Calculated properties

1. clean Mo(110), reaction [C4H10N]* + MoCl5 → Cl* + [C4H10N]MoCl4 at a full inhibitor layer of butylamine (bound by BuNH2 → C4H10N* + ½ H2; 5.9 per nm²), 1.54 nm² surface unit cell, gas-phase pressure of 10 Pa: transition-state theory on rev-vdW-DF2//r2SCAN+rVV10 (remark: not checked against measurements; each molecule is taken to wait as the bound ion; from a constrained structure, not a true saddle; the adsorbed precursor is ionized, so this holds only at about one per cell; the top may be a constrained point on the way into the layer; with estimated vibrations) log10 of the net rate per site in s⁻¹ at 250 °C, ignoring competing reactions -14.3, log10 of the net rate per site in s⁻¹ at 400 °C, ignoring competing reactions -11.3, log10 of the net rate per site in s⁻¹ at 550 °C, ignoring competing reactions -9.3
2. clean TiN (100) facet, reaction TiCl4 → TiCl3* + Cl* at a full inhibitor layer of acetic acid (bound by AcOH → C2H3O2* + ½ H2; 5.6 per nm²), less one molecule per cell,, 1.78 nm² surface unit cell, gas-phase pressure of 10 Pa: transition-state theory on r2SCAN+rVV10 (remark: not checked against measurements; from a constrained structure, not a true saddle; the product can fall back, so it assumes a further step that takes 1 s; with estimated vibrations) log10 of the net rate per site in s⁻¹ at 150 °C, ignoring competing reactions -3.6, log10 of the net rate per site in s⁻¹ at 250 °C, ignoring competing reactions -2.8, log10 of the net rate per site in s⁻¹ at 350 °C, ignoring competing reactions -2.2
3. OH-terminated amorphous HfO<sub>2</sub> (6.7 OH nm⁻²), reaction [C2H5O]* + HfCl4 → Cl* + [C2H5O]HfCl3 at a full inhibitor layer of ethanol (bound by EtOH + OH* → C2H5O* + H2O; 5.9 per nm²), less one molecule per cell,, 1.19 nm² surface unit cell, gas-phase pressure of 10 Pa: transition-state theory on optB88-vdW//r2SCAN+rVV10 (remark: not checked against measurements; from a constrained structure, not a true saddle; in the adsorbed product the ligand only bridges to the surface; one patch of a glass that a learned potential made; the separated products may be too high; the top may be a constrained point on the way into the layer; with estimated vibrations) log10 of the net rate per site in s⁻¹ at 150 °C, ignoring competing reactions 4.1, log10 of the net rate per site in s⁻¹ at 250 °C, ignoring competing reactions 3.8, log10 of the net rate per site in s⁻¹ at 350 °C, ignoring competing reactions 3.2
4. clean Ru(0001), reaction [C2H3O2]* + Ru(tmm)(CO)3 → [C2H3O2]Ru(tmm)(CO)2* + CO (Ru(tmm)(CO)3 = tricarbonyl(trimethylenemethane)ruthenium) at a full inhibitor layer of acetic acid (bound by AcOH → C2H3O2* + ½ H2; 7.6 per nm²), less one molecule per cell,, 1.57 nm² surface unit cell, gas-phase pressure of 10 Pa: transition-state theory on rev-vdW-DF2//r2SCAN+rVV10 (remark: not checked against measurements; an unconfirmed saddle; with estimated vibrations) log10 of the net rate per site in s⁻¹ at 150 °C, ignoring competing reactions -25.5, log10 of the net rate per site in s⁻¹ at 250 °C, ignoring competing reactions -20.9, log10 of the net rate per site in s⁻¹ at 350 °C, ignoring competing reactions -17.7
5. OH-terminated amorphous SiO<sub>2</sub> (4.1 OH nm⁻²), reaction O-H* + Ti(NMe2)4 → O-Ti(NMe2)3* + HNMe2 (Ti(NMe2)4 = tetrakis(dimethylamido)titanium) at a full inhibitor layer of acetic acid (bound by AcOH + OH* → C2H3O2* + H2O; 3.4 per nm²), less one molecule per cell,, 1.45 nm² surface unit cell, gas-phase pressure of 10 Pa: transition-state theory on ωB97M-V//r2SCAN+rVV10 (remark: not checked against measurements; from a constrained structure, not a true saddle; one patch of a glass that a learned potential made; the separated products may be too high; the slab has a lower form; with estimated vibrations) log10 of the net rate per site in s⁻¹ at 150 °C, ignoring competing reactions 1.6, log10 of the net rate per site in s⁻¹ at 250 °C, ignoring competing reactions 0.3, log10 of the net rate per site in s⁻¹ at 350 °C, ignoring competing reactions -0.6
6. Cu native-oxide surrogate, Cu<sub>2</sub>O(100) with 5.6 bridging OH per square nanometer, reaction Mo(C6H6)2 → C12H11Mo* + H* (by C-H scission), 1.43 nm² surface unit cell, gas-phase pressure of 10 Pa: transition-state theory on rev-vdW-DF2//r2SCAN+rVV10 (remark: this method missed its lab check on sticking probabilities; a by-product's leaving isn't counted; a lower path may exist; a structure isn't fully relaxed; the product can fall back, so it assumes a further step that takes 1 s) log10 of the net rate per site in s⁻¹ at 150 °C, ignoring competing reactions -8.6, log10 of the net rate per site in s⁻¹ at 250 °C, ignoring competing reactions -6.9, log10 of the net rate per site in s⁻¹ at 350 °C, ignoring competing reactions -6.7, log10 of the net rate per site in s⁻¹ at 450 °C, ignoring competing reactions -7.4
7. OH-terminated amorphous Al<sub>2</sub>O<sub>3</sub> (7.2 OH nm⁻²), reaction O-[C3H9Si]* + AlMe3 → O-AlMe2* + [C3H9Si]Me (AlMe3 = trimethylaluminium) at a full inhibitor layer of (dimethylamino)trimethylsilane (bound by SiMe3(NMe2) + H* → SiC3H9* + C2H7N; 2.7 per nm²), 1.11 nm² surface unit cell, gas-phase pressure of 10 Pa: transition-state theory on r2SCAN+rVV10 (remark: not checked against measurements; one patch of a glass that a learned potential made; the slab has a lower form; with estimated vibrations) log10 of the net rate per site in s⁻¹ at 150 °C, ignoring competing reactions -9.0, log10 of the net rate per site in s⁻¹ at 250 °C, ignoring competing reactions -7.7, log10 of the net rate per site in s⁻¹ at 350 °C, ignoring competing reactions -6.8
8. amorphous MoO3 with 4.1 OH per nm² (a model of molybdenum's native oxide), reaction O-H* + HfCl4 → O-HfCl3* + HCl at a full inhibitor layer of butylphosphonic acid (bound by BuPO3H2 + OH* → PC4H10O3* + H2O; 3.4 per nm²), less one molecule per cell,, 1.46 nm² cell, gas at 10 Pa: transition-state theory on r2SCAN+rVV10 (remark: not checked against measurements; a structure isn't fully relaxed; from a constrained structure, not a true saddle; one patch of a glass that a learned potential made; the reference layer relaxed to a lower form; with estimated vibrations) log10 of the net rate per site in s⁻¹ at 150 °C, ignoring competing reactions 4.2, log10 of the net rate per site in s⁻¹ at 250 °C, ignoring competing reactions 4.1, log10 of the net rate per site in s⁻¹ at 350 °C, ignoring competing reactions 4.1
9. hydroxylated hexagonal La2O3(0001), with 10.0 OH per nm², reaction O-H* + HfCl4 → O-HfCl3* + HCl, 1.20 nm² cell, gas at 10 Pa: transition-state theory on ωB97M-V//r2SCAN+rVV10 (remark: r2SCAN+rVV10 missed its lab check on sticking probabilities; a higher saddle may lie on the way; includes a rearrangement of the surface; other bonds change too; the saddle may be that of another motion; the slab has a lower form; the surface has many forms, and lower ones may exist; with estimated vibrations) log10 of the net rate per site in s⁻¹ at 150 °C, ignoring competing reactions -2.8, log10 of the net rate per site in s⁻¹ at 250 °C, ignoring competing reactions 0.2, log10 of the net rate per site in s⁻¹ at 350 °C, ignoring competing reactions 2.2, log10 of the net rate per site in s⁻¹ at 450 °C, ignoring competing reactions 3.6
10. amorphous Si3N4 with 4.3 NH2 and 4.3 NH per nm², reaction N-H* + RuCpEt(CO)2 → N-RuEt(CO)2* + CpH (RuCpEt(CO)2 = dicarbonyl(cyclopentadienyl)(ethyl)ruthenium) at a full inhibitor layer of acetic acid (bound by AcOH + NH2* → C2H3O2* + NH3; 4.3 per nm²), 1.16 nm² cell, gas at 10 Pa: transition-state theory on optB88-vdW//r2SCAN+rVV10 (remark: not checked against measurements; its edge-sharing tetrahedra may be unusually reactive; one patch of a glass that a learned potential made; the slab has a lower form; with estimated vibrations) log10 of the net rate per site in s⁻¹ at 150 °C, ignoring competing reactions -22.5, log10 of the net rate per site in s⁻¹ at 250 °C, ignoring competing reactions -18.5, log10 of the net rate per site in s⁻¹ at 350 °C, ignoring competing reactions -15.8
11. Si(100) (2×1) reconstructed surface with every dimer atom capped by one H, reaction Si-H* + HfCl4 → Si-Cl* + HfHCl3 at a full inhibitor layer of butylphosphonic acid (bound by BuPO3H2 + H* → PC4H10O3* + H2; 5.1 per nm²), less one molecule per cell,, 1.18 nm² surface unit cell, gas-phase pressure of 10 Pa: transition-state theory on optB88-vdW//r2SCAN+rVV10 (remark: not checked against measurements; with estimated vibrations) log10 of the net rate per site in s⁻¹ at 150 °C, ignoring competing reactions -11.0, log10 of the net rate per site in s⁻¹ at 250 °C, ignoring competing reactions -8.9, log10 of the net rate per site in s⁻¹ at 350 °C, ignoring competing reactions -7.5
12. clean W(110), reaction SiMe2(C2H4CF3)(NMe2) → SiMe2(C2H4CF3)* + NMe2* (SiMe2(C2H4CF3)(NMe2) = (dimethylamino)dimethyl(3,3,3-trifluoropropyl)silane), 1.13 nm² surface unit cell, gas-phase pressure of 10 Pa: transition-state theory on rev-vdW-DF2//r2SCAN+rVV10 (remark: this method missed its lab check on sticking probabilities; a lower path may exist; crowded by its periodic images; the product can fall back, so it assumes a further step that takes 1 s; with estimated vibrations) log10 of the net rate per site in s⁻¹ at 150 °C, ignoring competing reactions 3.0, log10 of the net rate per site in s⁻¹ at 250 °C, ignoring competing reactions 1.6, log10 of the net rate per site in s⁻¹ at 350 °C, ignoring competing reactions 0.3, log10 of the net rate per site in s⁻¹ at 450 °C, ignoring competing reactions -2.0
13. bare (010) surface plane of NiSi (Pnma indexing, shortest cell edge along b), reaction H2 → H* + H*, 1.13 nm² surface unit cell, gas-phase pressure of 10 Pa: transition-state theory on rev-vdW-DF2//r2SCAN+rVV10 (remark: r2SCAN+rVV10 missed its lab check on barriers; assumes that the H is carried off; the slab has a lower form) log10 of the net rate per site in s⁻¹ at 150 °C, ignoring competing reactions 0.2, log10 of the net rate per site in s⁻¹ at 250 °C, ignoring competing reactions 0.7, log10 of the net rate per site in s⁻¹ at 350 °C, ignoring competing reactions 1.1, log10 of the net rate per site in s⁻¹ at 450 °C, ignoring competing reactions 1.3
14. clean Pt(111), reaction [C2H4O]H* + MoCl5 → [C2H4O]MoCl4* + HCl at a full inhibitor layer of ethanol (bound by EtOH → C2H5O* + ½ H2; 4.2 per nm²), 1.67 nm² surface unit cell, gas-phase pressure of 10 Pa: transition-state theory on rev-vdW-DF2//r2SCAN+rVV10 (remark: not checked against measurements; the reference layer relaxed to a lower form; with estimated vibrations) log10 of the net rate per site in s⁻¹ at 250 °C, ignoring competing reactions -3.6, log10 of the net rate per site in s⁻¹ at 400 °C, ignoring competing reactions -3.1, log10 of the net rate per site in s⁻¹ at 550 °C, ignoring competing reactions -2.7
15. clean Cu(111), reaction Si2Cl6 → Si(SiCl3)Cl2* + Cl* at a full inhibitor layer of butanethiol (bound by BuSH → C4H9S* + ½ H2; 6.1 per nm²), 1.48 nm² surface unit cell, gas-phase pressure of 10 Pa: transition-state theory on r2SCAN+rVV10 (remark: not checked against measurements; a surface atom is drawn up, over an unknown barrier; from a constrained structure, not a true saddle; its electronic state is in doubt; the final products' energy is unknown; with estimated vibrations) log10 of the net rate per site in s⁻¹ at 250 °C, ignoring competing reactions -22.4, log10 of the net rate per site in s⁻¹ at 400 °C, ignoring competing reactions -17.4, log10 of the net rate per site in s⁻¹ at 550 °C, ignoring competing reactions -14.2
16. 2×1 reconstruction of the Si<sub>0.5</sub>Ge<sub>0.5</sub> (100) surface terminated with one chlorine per dimerized atom, reaction Cl* + SiHCl3 → H* + SiCl4, 1.22 nm² surface unit cell, gas-phase pressure of 10 Pa: transition-state theory on r2SCAN+rVV10 (remark: this method missed its lab check on sticking probabilities; one random arrangement of the alloy) log10 of the net rate per site in s⁻¹ at 150 °C, ignoring competing reactions -18.4, log10 of the net rate per site in s⁻¹ at 250 °C, ignoring competing reactions -14.9, log10 of the net rate per site in s⁻¹ at 350 °C, ignoring competing reactions -12.6, log10 of the net rate per site in s⁻¹ at 450 °C, ignoring competing reactions -10.8